ordered SrMg₀.₅Zn₂.₅ (space group Cmcm) by r2SCAN => states at the Fermi level per eV per atom of its element (Sr 4d) 1.07, states at the Fermi level per eV per atom of its element (Zn 3d) 0.006
Sc₃RhGaAl₂Sn₂ (space group Amm2) by r2SCAN => states at the Fermi level per eV per atom of its element (Sn 5p) 0.085
TaV2Rh (space group P42/mmc) by r2SCAN => states at the Fermi level per eV per atom of its element (Ta 5d) 0.38, states at the Fermi level per eV per atom of its element (V 3d) 0.70, states at the Fermi level per eV per atom of its element (Rh 4d) 0.28
AgRhPuO₆ (space group C2/c) by r2SCAN => states at the Fermi level per eV per atom of its element (Ag 4d) 0.62, states at the Fermi level per eV per atom of its element (Rh 4d) 0.60, states at the Fermi level per eV per atom of its element (Pu 6d) 0.016, states at the Fermi level per eV per atom of its element (Pu 5f) 0.52, states at the Fermi level per eV per atom of its element (O 2p) 0.19
Li2Pt2Zn3Al (space group P-4m2) by r2SCAN => states at the Fermi level per eV per atom of its element (Pt 5d) 0.20, states at the Fermi level per eV per atom of its element (Zn 3d) 0.008, states at the Fermi level per eV per atom of its element (Al 3p) 0.50
ordered K₀.₅Na₀.₅W₀.₇₅Mo₀.₂₅O₃ (space group Amm2) by r²SCAN+U => states at the Fermi level per eV per atom of its element (W 5d) 0.17, states at the Fermi level per eV per atom of its element (Mo 4d) 0.34, states at the Fermi level per eV per atom of its element (O 2p) 0.025
NiSbAs (space group Pmn21) by r2SCAN => states at the Fermi level per eV per atom of its element (Ni 3d) 0.47, states at the Fermi level per eV per atom of its element (Sb 5s) 0.066, states at the Fermi level per eV per atom of its element (Sb 5p) 0.28, states at the Fermi level per eV per atom of its element (As 4s) 0.061, states at the Fermi level per eV per atom of its element (As 4p) 0.32
V₁₂ZnGe₃ (space group Pmmm) by r2SCAN => states at the Fermi level per eV per atom of its element (V 3d) 1.16, states at the Fermi level per eV per atom of its element (Zn 3d) 0.034, states at the Fermi level per eV per atom of its element (Ge 4s) 0.017, states at the Fermi level per eV per atom of its element (Ge 4p) 0.15
RuCuAl₂ (space group Cmme) by r2SCAN => states at the Fermi level per eV per atom of its element (Ru 4d) 1.15, states at the Fermi level per eV per atom of its element (Cu 3d) 0.098, states at the Fermi level per eV per atom of its element (Al 3p) 0.22
Ce₅CmN₆ (space group C2/m) by r2SCAN => states at the Fermi level per eV per atom of its element (Ce 5d) 0.30, states at the Fermi level per eV per atom of its element (Ce 4f) 1.70, states at the Fermi level per eV per atom of its element (Cm 6d) 0.30, states at the Fermi level per eV per atom of its element (Cm 5f) 0.10, states at the Fermi level per eV per atom of its element (N 2p) 0.031
YbMnIrGe₂ (space group I-4m2) by r2SCAN => states at the Fermi level per eV per atom of its element (Yb 5d) 0.36, states at the Fermi level per eV per atom of its element (Yb 4f) 2.38, states at the Fermi level per eV per atom of its element (Mn 3d) 0.47, states at the Fermi level per eV per atom of its element (Ir 5d) 0.47, states at the Fermi level per eV per atom of its element (Ge 4s) 0.022, states at the Fermi level per eV per atom of its element (Ge 4p) 0.23
AcAuZn (space group P6₃/mmc) by r2SCAN => states at the Fermi level per eV per atom of its element (Ac 6d) 1.16, states at the Fermi level per eV per atom of its element (Ac 5f) 0.20, states at the Fermi level per eV per atom of its element (Au 5d) 0.050, states at the Fermi level per eV per atom of its element (Zn 3d) 0.006